the reaction CH3CH2I* → CH3CHI* + H* on Ru(0001) precovered with 5.9 Cl per nm², 1.02 nm² cell by RPBE//rev-vdW-DF2 (remark: the barrier may be too high, as the path starts above the reactants' lowest state) → activation barrier from the adsorbed reactant 1.48 eV, reverse activation barrier from the separately adsorbed products 0.56 eV
a-In–Ga–Zn–O with cation ratio In:Ga:Zn = 1:1:2, Ga atom (bonded to 4 O; 2.70 Å from the defect) at interstitial H (charge +1; as a hydroxyl; nearest metals Ga at 2.4 Å, Zn at 2.5 Å, Ga at 2.7 Å, Zn at 2.8 Å and In at 2.9 Å) by LAK on r²SCAN geometries (remark: such values missed their lab check; a learned potential made the glass) → quadrupole coupling C_Q of ⁷¹Ga 14.3 MHz
bare θ-TaN(0001), ending in Ta, C atom (in C4H12NSi; bonded to 3 H and Si) of reacted SiMe3(NMe2) (split into C4H12NSi (on Ta), CH2 (on Ta) and H (on Ta)), θ = 1.12 nm⁻² by RPBE ΔSCF on r²SCAN+rVV10 geometries (remark: its lab check passed, but had no case like this; the surface is metastable, as it has a lower form; other products may be lower) → core-level C 1s binding energy (from the Fermi level, calibrated to one measured line) 284.05 eV
AlN(10-10) fully covered with Al–OH and N–H groups (one adsorbate per top-layer Al or N), band of the O-H stretch of weakly hydrogen-bonded OH bonded to Al (3 modes per cell) at the reacting site before the step O-H* + Hf(NMe2)4 → O-Hf(NMe2)3* + HNMe2, computational cell 0.9 nm² in area by DFT-PBEsol (remark: not checked against measurements) → infrared intensity (per cell, field normal to the surface) 37 km/mol
α-Al2O3 (R-3c), Mg on Al's site next to Y on Al's site, charge +2, spin 3/2, about C1 symmetry by r²SCAN on HSE06 geometries → net spin on all the Al atoms -0.06 electrons, net spin on all the Mg atoms 0.00 electrons, net spin on all the O atoms 3.04 electrons, net spin on all the Y atoms 0.02 electrons
MoSi2 (I4/mmm), In on Mo's site by PBEsol on r²SCAN geometries (remark: not checked against measurements; may not be converged with the cell's size) → solution energy (against bulk In and bulk Mo) 5.29 eV
A-lanthana, point defect Zn_{La}, charge +1, spin 1, about Cs symmetry, nucleus: La with 7 O at 2.35 to 2.81 Å, 2.76 Å from the atom with the most spin, mean of 2 alike by PBEsol on HSE06 geometries (remark: a lower, rearranged state exists; the isotropic part lacks core polarization) → isotropic ¹³⁹La hyperfine coupling a -5.90 MHz, axial ¹³⁹La hyperfine coupling b (A∥ = a + 2b) -0.43 MHz
clean C54-TiSi2(001), N atom (in C9H24N3Ti; bonded to 2 C and Ti, and to Ti of the surface) of reacted Ti(NEtMe)4 (split into C9H24N3Ti (on Si and Ti) and C3H8N (on Ti)), θ = 0.64 nm⁻² by RPBE ΔSCF on r²SCAN+rVV10 geometries (remark: not checked against measurements; the thin slab distorts; the surface is metastable, as it has a lower form; other products may be lower) → core-level N 1s binding-energy shift (relative to N bonded to 2 C and Ti in gaseous Ti(NEtMe)4, after adding the adsorbate-free surface's work function) -0.61 eV
the gas-phase dissociative ionization e⁻ + Cr(CO)4(OH2) → Cr(CO)3(OH2) + CO⁺ + 2 e⁻ by PBE0-D3(BJ)//ωB97X-D3(BJ) (remark: not checked against measurements) → thermochemical threshold energy at 0 K 15.63 eV
bixbyite In2O3 (Ia-3), Zn on In's site, on the In site with 6 O neighbours at a mean 2.19 Å, net spin 2 μB at charge +1 and 1 μB at charge 0 by DD-r²SCAN (remark: the same atoms are lower as another defect; the host also self-traps holes; such values missed their lab check) → vertical emission energy if radiative (hole capture at charge 0) 0.19 eV, vertical photoionization energy (hole release from charge +1) 2.32 eV
a-GaZnO (Ga:Zn = 1:1), O atom (bonded to 1 Ga and 3 Zn; 3.30 Å from the defect) at an O vacancy holding one H (charge -1; as H on metal; the missing O was bonded to 1 Ga and 2 Zn; nearest metals Zn at 1.5 Å, Zn at 2.1 Å, Ga at 2.7 Å, Ga at 2.9 Å and Ga at 3.4 Å) by DFT-r2SCAN (remark: such values missed their lab check; a learned potential made the glass; metals trap two of the electrons) → quadrupole coupling C_Q of ¹⁷O -3.37 MHz, field-gradient asymmetry η 0.40
amorphous In-Zn oxide (In:Zn = 1:5), O atom (bonded to 1 In and 3 Zn; 2.53 Å from the defect) at an O vacancy (charge +2; the missing O was bonded to 1 In and 3 Zn; nearest metals Zn at 1.7 Å, Zn at 1.9 Å, Zn at 2.5 Å, In at 2.7 Å and Zn at 3.3 Å) by HSE06 on r²SCAN geometries (remark: such values missed their lab check; a learned potential made the glass; includes a lasting rearrangement of the glass) → quadrupole coupling C_Q of ¹⁷O 3.41 MHz
a-InZnO (In:Zn = 1:1), Zn atom (bonded to 4 O; 2.32 Å from the defect) at an O vacancy holding one H (charge +1; as H on metal; the missing O was bonded to 2 In and 2 Zn; nearest metals Zn at 1.9 Å, In at 2.1 Å, In at 2.2 Å, Zn at 2.3 Å and Zn at 3.0 Å) by DFT-r2SCAN (remark: not checked against measurements; a learned potential made the glass; without the cell's charged background, about 0.2 eV higher per unit of positive charge; with the core hole its sign may differ) → initial-state Zn 1s binding-energy shift (relative to its element's mean in the defect-free film) 0.35 eV, initial-state Zn 1s binding-energy shift (relative to the same atom without the defect) -0.05 eV
diamond (carbon), Al_{C}–H_{i}, total spin moment of 0 μB in the 0 charge state and 1 μB in the -1 charge state by HISS (remark: the pair isn't bound at some charges; such values missed their lab check) → vertical photoionization energy (electron release from charge -1) 3.20 eV, vertical emission energy if radiative (hole capture at charge -1) 2.82 eV
ferroelectric Pca2_1 Hf0.5Zr0.5O2(001) film sandwiched between N-terminated TiN(111) electrodes under short-circuit conditions, 8 cation planes, ordered alloy model, TiN in the rock-salt structure strained to fit the film, abrupt interfaces with a single polar domain, P counted from cubic fluorite, 1/2 O taken out for each outermost cation at the top interface, polarized toward the top interface by PBEsol on r²SCAN+rVV10 geometries (remark: not checked against measurements; an electrode reconstructed; an electrode reconstructed in the reference capacitor) → shift of the top interface's electron barrier from the stoichiometric interface's -1.44 eV
monoclinic hafnia, S_{O}–Va_{Hf}, ground-state structure at each charge state q by DD-r²SCAN (remark: not checked against measurements) → relaxation volume (charge -4, Fermi level at the valence band top) 10.9 Å³, relaxation volume (charge -4, Fermi level at the conduction band bottom) 5.9 Å³, slope of the formation energy with tensile biaxial strain in the (001) plane (charge -4, Fermi level at the valence band top) -319 meV/%, slope of the formation energy with tensile strain under uniaxial stress along [100] (charge -4, Fermi level at the valence band top) -190 meV/%